Zr₂AuAg (space group P4mm, #99), neutral interstitial carbon, 32-atom cell | HISS | density of states within about 0.4 eV of the Fermi level 0.394 states/eV per atom
9R-BaRuO₃, strontium dopant on a barium site (site 2 of 2), 1 in 6 | HSE06 hybrid DFT | density of states within about 0.4 eV of the Fermi level 0.330 states/eV per atom